Simulation summary

Crystal	Symmetry	System	Method	Remark	Result
orthorhombic PbIn3Ru2	No. 69	-	PBEsol+DMFT	-	largest long-lived d-shell local moment in the paramagnetic state 0.108 μ_B; instantaneous d-shell moment (maximum over sites) 1.457 μ_B; mass enhancement factor 1.125
Sr2OsH6	Fm-3m	-	GW (G0W0@r2SCAN)	-	calculated lowest direct bandgap 4.029 eV
monoclinic BaCF	No. 12	-	HSE06	-	calculated largest E_g near the Fermi energy 4.649 eV; calculated E_LUMO − E_HOMO 4.649 eV
NpSi3	P4/mmm	neutral Si vacancy (site 1 of 2), 32-atom cell, Si-rich	r2SCAN	doubtful: it includes the strain energy of another functional's geometry	defect formation enthalpy ΔH_f 0.50 eV
orthorhombic PtRu6Nb5	No. 71	(001) face, 6.3 Å thick film	r2SCAN	-	calculated band gap 0.00 eV
MgHf4N5	I4/m	(001) surface, 8.9 Å film	r2SCAN+D3(BJ)-ATM	doubtful: it includes the strain energy of another functional's geometry	surface formation energy 1.82 J m⁻²
rhombohedral Lu2C3N6	No. 167	Cd atom occupying a Lu lattice site, 1 of 8 replaced	SCAN+rVV10	-	net spin magnetisation per cell 1 μ_B; maximum spin magnetic moment on a single atom 0.069 μ_B
MgTiAu4	-	(010) film, about 9 Å thick ({001} on the underlying tetragonal axes), with Cu for the outermost Au	r2SCAN	-	magnetic moment 0.30 μ_B/atom
trigonal Al2InNAs2	No. 156	(11-20) face, 7.7 Å thick film	r2SCAN	-	surface formation energy 0.73 J m⁻²
tetragonal Rb2PBr5	No. 107	-	WC	-	m_e* 0.65 m₀
monoclinic Bi2RuNaO6	No. 14	-	r2SCAN	not the ground state	formation energy per atom -1.36 eV atom⁻¹
BaWFeP2	I-4m2	-	PET-OMat-S (machine-learned potential)	-	bulk modulus 79 GPa
NiSi2	Fm-3m	V substituting for Si, 6.25% V	TPSS	-	electronic DOS in a window of about ±0.4 eV centered on the Fermi energy 0.404 states/eV per atom
Zr3GeO	Cmcm	(100) surface, 7.0 Å film	LDA	doubtful: it includes the strain energy of another functional's geometry	surface formation energy 2.11 J m⁻²
tetragonal CuBa2N2	No. 139	(100) face, 8.0 Å thick film	SevenNet-l3i5 (machine-learned potential)	-	surface formation energy 0.54 J m⁻²
tetragonal Hg2CdS3	No. 119	(100) face, 8.3 Å thick film	Stillinger-Weber (force field)	-	surface formation energy 0.75 J m⁻²
monoclinic La2C2O	No. 15	-	PBEsol	without LO-TO splitting	highest optical phonon frequency at Γ 1506 cm-1
monoclinic SnZnCu2SeTe3	No. 8	(010) face, 8.5 Å thick film	HSE06	-	ionization potential 5.12 eV
LaYZn2In2	P-3m1	(11-20) surface, 9.3 Å film	HSE06	-	calculated band gap 0.00 eV
monoclinic InLa3O3	No. 12	neutral vacancy on the O sublattice (site 2 of 3), 28-atom supercell	LDA	doubtful	electronic DOS in a window of about ±0.4 eV centered on the Fermi energy 0.302 states/eV per atom
CaBiO3	R-3	-	PBEsol	-	formation energy per atom -1.92 eV atom⁻¹
cubic AlZnCuPd	No. 216	(110) face, 6.3 Å thick film	r2SCAN	doubtful: the k-mesh, or the interpolation on it, may be too coarse	work function φ 4.78 eV
monoclinic Pt2ZrS2Se4	No. 8	freestanding sheet, 2 monolayers	rVV10	-	m_e* 0.58 m₀
cubic PdGaV6	No. 200	-	r2SCAN	-	V/N 13.6 A^3/atom
SrCuIn3	I4mm	(100) surface, 6.7 Å film	HSE06	doubtful: it includes the strain energy of another functional's geometry	surface formation energy 0.74 J m⁻²
SrMgZn2F8	Cmmm	(010) surface, 3.5 Å film	HSE06	-	surface formation energy 0.60 J m⁻²
tetragonal ordered Hg0.75Zn0.25Te	No. 121	Cu atom occupying a Hg lattice site (site 1 of 2), 1 of 12 replaced	r2SCAN	-	substitution energy E_sub 0.46 eV
monoclinic Sn4Pb4Se3Te5	No. 8	neutral vacancy on the Pb sublattice (site 1 of 3), 32-atom supercell, referenced to the pure elements	PET-OMat-S (machine-learned potential)	-	defect formation enthalpy ΔH_f 1.06 eV
YCu4P2	P42/mnm	-	optB86b-vdW	doubtful: it includes the strain energy of another functional's geometry	formation energy per atom -0.57 eV atom⁻¹
orthorhombic PbCs2BrI3	No. 71	(100) face, 8.8 Å thick film	HSE06	-	surface formation energy 0.11 J m⁻²
BiCuO3	-	film, in (001) orientation,, ca. 13 Å thick, in the ordered crystal's own setting, outermost Bi sites occupied by P	HSE06	-	calculated lowest direct bandgap 1.070 eV
cubic In2Y6O	No. 225	neutral vacancy on the Y sublattice, 36-atom supercell	BEEF-vdW	-	electronic DOS in a window of about ±0.4 eV centered on the Fermi energy 0.899 states/eV per atom